{"compound": "PbFCl-type ClOY", "system": "gap: G0W0", "method": "the Bethe-Salpeter equation (on r2SCAN's bands)", "binding energy of the lowest singlet exciton by the Bethe-Salpeter equation [eV]": 0.623, "height of the first bright exciton above the lowest singlet [meV]": 0.000, "total oscillator strength of the first bright exciton [per nm³]": 0.58, "height of the lowest singlet exciton above the lowest triplet [meV]": 51.0}
{"compound": "AgBaBrTe", "space_group": "P4/nmm", "method": "HSE", "calculated least direct gap [eV]": 1.61}